First-principles data

ordered Mg0.25Zn0.75Se [I-42m], temperature: 300; DFT-PBEsol; lattice thermal conductivity along c at 300 K by the Boltzmann equation in PBEsol: 11.52 W/(m K)